DFT results

According to r²SCAN, a (100)-oriented Ga3K surface (space group I-4m2) has an E_vac − EF of 3.25 eV.
According to r2SCAN+rVV10, Ag2SiTe4Zn (space group I-42m) has a density of 5.78 g/cm³, an E_compound − E_competing phases of 34 meV per atom and a cohesive energy per atom of 3.02 eV per atom.
According to r²SCAN, Be2CaN2 (space group I4/mcm) has a bulk modulus B0 of 121 GPa.
At the r²SCAN level, Ba3NaO21Ta3Ti5 (space group Cmc2_1) shows a bulk modulus B0 of 151 GPa.
According to r2SCAN+rVV10, a (116)-oriented As4MgSn2Zn surface (space group I-4) has a surface energy γ of 0.85 J m-2.
According to Boltzmann equation in r2SCAN, ilmenite-type CaO3Sn has a fractional contribution of intermode tunnelling to κph at T = 300 K from the phonon Boltzmann equation in r2SCAN of 2.30 %, a lattice thermal conductivity anisotropy κ_max/κ_min at 300 K (dispersion-corrected r2SCAN) of 1.45, a lowest directional κL at 300 K (r2SCAN+vdW) of 9.53 W/(m·K), a mean relative phonon linewidth at 300 K (dispersion-corrected r2SCAN) of 1.48 % and an average lattice thermal conductivity at 300 K (r2SCAN, dispersion-corrected for layered and chain structures) of 12.4 W/(m·K).
At the r2SCAN+U level, CaO6Si2V (space group C2/c) shows a total magnetic moment per atom of 0.00 μ_B/atom.
At the Boltzmann equation in r2SCAN level, MoO6Sc2 (space group P4_2/mnm) shows a fractional contribution of intermode tunnelling to κph at T = 300 K from the phonon Boltzmann equation in r2SCAN of 11.56 %, a κph anisotropy ratio (max/min, 300 K, r2SCAN-BTE) of 1.04, a lattice thermal conductivity along the least conductive direction at 300 K (BTE, r2SCAN) of 6.97 W/(m·K), a mean relative phonon linewidth at 300 K (BTE, r2SCAN) of 3.90 % and an orientationally averaged κ_lat at 300 K from r2SCAN of 7.05 W/(m·K).
According to r2SCAN+rVV10, Al4SbAs3 (space group P-43m) has a total magnetic moment per atom of 0.00 μ_B/atom.
According to r²SCAN, the (150) surface of SmMnSi2 (space group Cmcm) has a surface energy γ of 1.18 J m-2.
According to r2SCAN+D4, Bi4Te5S (space group Cm) has a density of 7.35 g/cm³ and an E_compound − E_competing phases of 28 meV per atom.
According to Boltzmann equation in r2SCAN+U, MnZrO3 (space group R3c) has a relative contribution of phonon coherences to the lattice thermal conductivity at 300 K (BTE, r2SCAN+U) of 6.18 % and a mean relative phonon linewidth at 300 K (BTE, r2SCAN+U) of 2.63 %.
At the r2SCAN+rVV10 level, double perovskite La2MgO6Ti shows a bulk modulus B0 of 163 GPa.
At the r²SCAN level, Pd3Ge4 (space group R-3m) shows a G-modulus of 30 GPa and an E of 84 GPa.
According to r2SCAN+U, NiO6V2 (space group C2/c) has a G-modulus of 36 GPa and an E of 92 GPa.
According to DD-r2SCANH with spin-orbit coupling, O5Y2Zr (space group Cmcm) has a difference between the lowest direct and fundamental band gaps (E_dir − Eg) in DD-r2SCANH of 0.09 eV.